{"compound": "atomic O adsorbed on amorphous Al2O3 with 7.2 F per nm²", "system": "surface coverage 0.90 /nm²", "method": "HSE06-D3//r2SCAN+rVV10", "remark": "not checked against measurements; one small patch, and a learned potential made the glass; the surface is metastable, as it has a lower form; a bond of the surface opens", "ΔE_ads (negative means binding) [eV]": -1.99, "Ead referenced to 0.5 O2 [eV]": 0.73}
{"compound": "pyrrole adsorbed on α-cristobalite SiO2(101) with 2.4 OSiMe3 and 2.4 OH per nm²", "system": "coverage 0.61 per nm², intact", "method": "r2SCAN+rVV10", "remark": "not checked against measurements; one of several forms of this termination", "ΔE_ads (negative means binding) [eV]": -0.63}
{"compound": "CH3Cl adsorbed on Al-terminated Al3Ta(110)", "method": "rev-vdW-DF2", "remark": "this method missed its lab check", "binding energy to the surface (negative if bound) [eV]": -0.35, "reaction energy to form it from the gases CH4, HCl and H2 [eV]": 0.50}
{"compound": "RuCl3 adsorbed on the Ru(0001) surface", "method": "optB88-vdW//rev-vdW-DF2", "remark": "the same calculation in rev-vdW-DF2 missed its lab check; some starts fell apart, so it may be short-lived", "binding energy to the surface (negative if bound) [eV]": -5.16, "formation energy relative to Ru(s), HCl(g) and H2(g) [eV]": -2.72}